First-principles data

formula  symmetry  case  functional  remark  result  experiment
ZrCo6Si6  P6/mmm  +3.38% shear strain between [1-100] and [0001]  MACE-MPA-0 (machine-learned potential)  -  strain energy Es 3.893 meV per atom; shearing stress 3.063 GPa  -
Pb3Ge5  R3m  -  WC  -  electronic density of states near the Fermi level (within about 0.2 eV) 0.376 states/eV per atom  -
K2TaRuO6  Fm-3m  -  DFT-PBEsol  not the ground state; doubtful  formation energy per atom -2.0 eV/atom  -
Sn4SSe2Te  P4/mmm  -  DFT-PBEsol  -  Hill-averaged shear modulus GH 29.03 GPa; isotropic Young's modulus in the Voigt–Reuss–Hill (VRH) scheme 73.88 GPa; elastic stiffness coefficient c11 91.01 GPa; elastic stiffness coefficient c12 58.87 GPa; elastic stiffness coefficient c13 10.71 GPa; elastic stiffness coefficient c33 144.4 GPa  -
RbCdCO3H  P-6m2  on the lattice of KCdCO3H  DFT-r2SCAN  doubtful  hole effective mass mh* harmonically averaged over directions 3.852 m₀  -
PtPd2Zn6  C2/m  -2.25% biaxial strain in the (001) plane, other dimensions held  DFT-r2SCAN  -  electronic density of states near the Fermi level (within about 0.2 eV) 0.240 states/eV per atom; strain energy Es 14.77 meV per atom; average in-plane stress (tensile positive) -7.900 GPa  -
Sr2LuInTe4  P2/m  at 2 GPa  HSE12s  doubtful: so small a gap may close between the k-points  calculated E_gap 0.0 eV  -
ordered CdSe0.5Te0.5  P-4m2  -  rSCAN  doubtful: it includes the strain energy of another functional's geometry  energy difference ΔE with respect to the Pmn21 phase 4.25 meV per atom  -
FeGaO3  P63/mmc  -  DFT-r2SCAN  -  maximum local spin moment 4.169 Bohr magnetons; median photon energy hν for optical transitions 5.253 eV  FeGaO3 (Pc2_1n, Pna21): ordered moment = 4.5 μB (for Fe, Fe2 site)
Sc2IrNi2Pt  C2/c  +1.12% shear strain between [001] and [010]  DFT-HSE06  -  calculated E_gap 0.0 eV  -
BaGdMn4O7  Cmc21  -  PBE+U  -  average volume per atom 15 Å3/atom  -
ordered YP0.8Sb0.2  R-3m  -4.5% biaxial strain in the (10-10) plane  SCAN  -  electronic density of states near the Fermi level (within about 0.2 eV) 0.149 states/eV per atom  -
FeCo4Pd  P6/mmm  -  DFT-PBEsol  doubtful  spin-orbit-induced magnetic anisotropy energy (positive for an easy axis) -0.148 meV per atom  -
VFeCoGa  F-43m  -  PBEsol+DMFT  -  largest screened d-shell local moment in the paramagnetic phase 0.592 Bohr magnetons; maximum instantaneous local moment of a d shell 1.801 Bohr magnetons; quasi-particle mass in units of the bare band mass 1.843  -
ordered PbI1.5Br0.5  P-3m1  -  MN12-SX  -  calculated E_gap 2.1 eV  -
Mo4ReS9Te  Cm  -  rVV10  -  average volume per atom 19 Å3/atom  -
SrCa2Tl4O9  R32  -  rSCAN  -  calculated direct gap Eg,dir 0.553 eV  -
NbTa2W5  Pm  -  MACE-MPA-0 (machine-learned potential)  -  average volume per atom 17 Å3/atom  -
Li4Ba2SrCaP4  C2/m  -0.75% uniaxial strain along [100]  DFT-HSE06  -  lattice constant a 17.81 angstrom; b lattice parameter 4.422 angstrom; lattice parameter c 7.653 angstrom; density 3.372 g/cm3; mean NN distance 2.751 angstrom; d_min(Li–first shell) 2.510 angstrom  -
Sr2HfNbS6  P4/mmm  -  DFT-r2SCAN  -  calculated E_gap 0.0 eV  -
Mg2ZnCdO4  P1  Cm order  LDA (VWN)  doubtful: it includes the strain energy of another functional's geometry  energy relative to the C2/m ordering 0.030 meV per atom  -
Ba2Au3P3  Immm  -  vdW-DF-C09  -  electronic density of states near the Fermi level (within about 0.4 eV) 0.362 states/eV per atom  -
ReB3 (rhenium triboride)  R-3m  -  SevenNet-0 (machine-learned potential)  doubtful: it relaxed to a cell whose proportions differ from the given one's by over 8%  bulk modulus B0 452 GPa  -
CeNiSi  P63/mmc  -  PET-OMat-S (machine-learned potential)  -  bulk modulus B0 99 GPa  -